First-principles data

Within r2SCAN+rVV10 with independent particles and HSE06's gap, at long wavelengths, tetragonal Sr3SnCl8 (No. 139) is found to have a Δn(ω→0) in the IPA of 0.001 and a long-wavelength refractive index (IPA) of 1.84.

LiC2O2 (C2/m) was studied in DFT-r2SCAN, where its cell volume per atom equals 11.0 Å3/atom.

rhombohedral Th2Sn2N2S3 (No. 166) was studied in DFT-HSE06, where its net magnetic moment μ equals 0.00 Bohr magnetons per atom.

monoclinic Mo2O6·H2O (No. 4) was studied in r2SCAN+rVV10, where its cell volume per atom equals 10.9 Å3/atom.